Calculated properties

[r²SCAN+D3(BJ)] Nb₄VC₂N₃ in P3m1, neutral missing C atom (next to 3 Nb and 3 V), 40-atom cell, from the pure elements: formation energy = 1.72 eV
[r²SCAN+D3(BJ)] FrNa₂AsS₄ in I-42m, (1 0 0) face, 7.2 Å film: electron affinity = 3.16 eV
[r2SCAN] Co6HfZr2Si6 in I4/mmm, Ni substituting for Co (site 2 of 2), 4.17% Ni: lattice constant a = 3.713 Å, lattice constant c = 28.77 Å, mean distance from the doped site to its 4 nearest neighbours = 2.249 Å, change in volume per atom = 0.064 %
[r2SCAN] MnGa₅ in I4/mcm: lattice constant a = 6.428 Å, lattice constant c = 9.726 Å
[HSE06] WMo5Ir4Pt2 in Pmm2, neutral Pt-on-Mo antisite (site 3 of 5), 48-atom cell, from the pure elements (remark: doubtful: it includes the strain energy of another functional's geometry): formation energy = -0.01 eV
[SevenNet-l3i5 (machine-learned potential)] Ta₅Nb₅C₂N₃ in P3m1: elastic constant C44 = 82.81 GPa, Poisson's ratio (Hill average) = 0.341
[PBEsol] Rh₅NiAl₄ in P4/mmm: elastic constant C13 = 167.2 GPa, elastic constant C33 = 322.9 GPa, elastic constant C44 = 122.8 GPa, largest spin moment on one atom = 0.819 μB, Poisson's ratio (Hill average) = 0.294, longitudinal speed of sound in a polycrystal = 6.379 km/s
[r2SCAN] Nb₃Mo₅ in Im-3m: density of states within about 0.4 eV of the Fermi level = 0.548 states/eV per atom
[HSE06] CaAu₂Al in Pnma, (1 0 0) face, 11.2 Å film: calculated band gap = 0.00 eV
[r2SCAN] Sr₂LaRh₄Sb₃ in P-4m2, neutral missing Sr atom, 30-atom cell, from the pure elements: formation energy = 2.76 eV
[HSE06] HfTiN in C2/m: density of states within about 0.2 eV of the Fermi level = 0.533 states/eV per atom
[HSE06] SrRhPF in P4/nmm, Sb at the P position, 1 in 8 (remark: doubtful: it includes the strain energy of another functional's geometry): substitution energy = 0.72 eV